Within a mean-field microkinetic model on rev-vdW-DF2 (worse than guessing on published processes), three-step thermal ALD of NiSi on nickel/silicon-terminated NiSi(111) with Ni(acac)2, SiHCl3 and H2 pulsed in that order (doses: 10 Pa for 2 s then 100 Pa for 10 s then 100 Pa for 10 s, with 5 s purges, acac: acetylacetonate) (remark: this model missed its lab check; growth from the precursor alone may be false; the model has no sink for the precursor's carbon, so any that stays limits growth; some by-products' volatility is assumed; saturation is unsure, as dense layers rebuild the surface; no growth of NiSi, with solid SiO2 favoured; that may be false, as this functional puts deposition too far uphill) is found to have a net areal density of Ni atoms added per cycle at 100 °C of 0.00 atoms/nm² and a net areal density of Si atoms added per cycle at 100 °C of 0.00 atoms/nm². thermal ALD of Ni2Si on Ni-terminated δ-Ni2Si(100) (axes b < a < c) from Ni(tmeda)Cl2, then Si2H6 (doses: 10 Pa for 2 s then 100 Pa for 10 s, with 5 s purges, tmeda: tetramethylethylenediamine) was studied in a mean-field microkinetic model on r2SCAN+rVV10//rev-vdW-DF2 (worse than guessing on published processes) (remark: this model missed its lab check; growth from the precursor alone may be false; the model has no sink for the precursor's carbon, so any that stays limits growth; some by-products' volatility is assumed; the precursor may be bound too weakly, as this method favours another spin; saturation is unsure, as dense layers rebuild the surface; self-limited growth, off the film's composition, with solid C favoured; the amount may depend on the film's assumed reach), where its net areal density of Ni atoms added per cycle at 300 °C equals 29 atoms/nm² and its net areal density of Si atoms added per cycle at 300 °C equals 57 atoms/nm². thermal-mode ALD of NiSi2, step 1 NiCl2, step 2 Si3H8, on the Si-terminated NiSi2(111) growth surface (doses: 10 Pa for 2 s then 100 Pa for 10 s, with 5 s purges) was studied in a mean-field microkinetic model on optB88-vdW//rev-vdW-DF2 (worse than guessing on published processes) (remark: this model missed its lab check; growth from the precursor alone may be false; some by-products' volatility is assumed; saturation is unsure, as dense layers rebuild the surface; self-limited growth, off the film's composition), where its net areal density of Ni atoms added per cycle at 100 °C equals 2.5 atoms/nm² and its net areal density of Si atoms added per cycle at 100 °C equals 1.6 atoms/nm².